First-principles data

| formula | case | functional | remark | result |
|---|---|---|---|---|
| the reaction Rh(EtCp)(chd)* + O* → Rh(EtCp)* + cyclo[CH(O)CH2CH2CHCHCH]* on Rh(111) | chd: 1,3-cyclohexadiene | rev-vdW-DF2 | this method puts whole depositions too far uphill | ΔrE for separately adsorbed species -1.63 eV |
| NH2-functionalized (101) face of α-cristobalite SiO2 (4.9 groups/nm²) | band of the antisymmetric deformation of CH3 bonded to C (mixed with the scissor of CH2 bonded to C and N; antisymmetric deformation of CH3 bonded to N; 7 modes per cell) at the reacting site after the step N-H* + Hf(NEtMe)4 → N-Hf(NEtMe)3* + HNEtMe, slab model with a cell area of 1.6 nm² | rev-vdW-DF2 | not checked against measurements; one of several forms of this termination; the product may have lower forms | absolute IR intensity A per cell (E-field perpendicular to the surface) 5.2 km/mol |
| zinc-blende indium monophosphide | Al-vacancy pair (Al_In–V_In), most stable configuration on the diffusion path | DFT-r2SCAN | this method missed its lab check | P_min (q = -3, EF at VBM), lowest principal value of the elastic dipole tensor Pij (P > 0 for expansion) -13.9 eV; elastic dipole tensor, middle principal component, q = -3, EF at VBM, positive if the defect expands the lattice -13.4 eV; P_max(q = -3, EF = E_VBM), largest eigenvalue of the elastic dipole tensor (positive = expansion) -12.3 eV |
| Al(CH3)3Cl adsorbed on Mo(111) | - | rev-vdW-DF2 | this method missed its lab check; some starts fell apart, so it may be short-lived | formation energy taking Al(s), CH4(g), HCl(g) and H2(g) as the reference states -1.62 eV |